Simulation summary

non-crystalline In–Ga–Zn oxide with [In]:[Ga]:[Zn] = 1:3:2, O atom (bonded to 2 In, 1 Ga and 1 Zn; 2.34 Å from the defect) at interstitial H (charge +1; as a hydroxyl; nearest metals Ga at 2.4 Å, Zn at 2.6 Å, In at 2.6 Å, Ga at 2.7 Å and Zn at 2.9 Å) / DFT-r2SCAN (remark: not checked against measurements; a learned potential made the glass; without the cell's charged background, about 0.2 eV higher per unit of positive charge; with the core hole its sign may differ) / initial-state O 1s core-level shift (CLS) from the mean O binding energy in the defect-free film: -0.07 eV / initial-state contribution to the O 1s binding energy shift, referenced to the same atom with no defect present: 0.05 eV